Simulation summary

AlB2-type ScB<sub>2</sub> (P6/mmm), ε_[11-20] = +2%, uniaxial; RPBE; softest optical mode frequency at q = 0 (negative if unstable): 390.6 1/cm
WNb (Pm-3m), at p = 4 GPa; LDA; atomic volume: 15.8 A^3/atom
IrNi<sub>2</sub>Cu (P4/mmm); GGA-PBE; N(E) within ~0.4 eV of E<sub>F</sub>: 1.461 states/eV per atom; spin polarization P close to the Fermi level: -27.21 %; highest spin moment of any atom: 0.542 μ_B
RbNa2FeF5 (P4/mbm); r²SCAN; magnetic moment per atom: 0.45 Bohr magnetons per atom
HfGeO4 (P21/c); HSEsol; theoretical minimum vertical band gap: 4.003 eV
Na2CaNI (P4/mmm); optB86b-vdW; formation energy: -0.79 eV per atom
SnC (P6<sub>3</sub>mc), ε_[1-100] = -0.8%, uniaxial; GGA-PBEsol; atomic volume: 15.8 A^3/atom
TiCu<sub>2</sub>Al (P4mm); r²SCAN; N(E) within ~0.2 eV of E<sub>F</sub>: 0.578 states/eV per atom; Fermi-surface average of v<sub>F</sub>: 3.940 10⁵ m/s
CdSnTe2 (P4mm); LDA; N(E) within ~0.2 eV of E<sub>F</sub>: 0.434 states/eV per atom
WSe<sub>3</sub> (P4/mbm), (001)-plane biaxial strain: +0.75%; PBE+D3(BJ); atomic volume: 33.9 A^3/atom
L12 FeNi<sub>3</sub>; PET-OMat-S (machine-learned potential); polycrystalline longitudinal sound velocity: 5.739 km/s; S-wave velocity of the polycrystalline material: 3.298 km/s; θ<sub>D</sub>^el: 490.3 K; vs experimental value: FeNi3 (phase not stated): Debye temperature 400 K (calorimetric, approximate value, specific heat)
Nb<sub>2</sub>TaCN<sub>2</sub> (I4mm); GGA-PBEsol; formation energy: -1.01 eV per atom